Substitutional Si on the Mo sublattice paired with a single Mo vacancy in molybdenum silicide MoSi2 (I4/mmm, No. 139) was studied in PBEsol + transition-state theory with r²SCAN vibrations (remark: the same calculation in r2SCAN missed its lab check on diffusion in compounds; a lower path may exist), where its log10 of the defect diffusivity in the basal plane in cm²/s at 300 °C equals -38.1.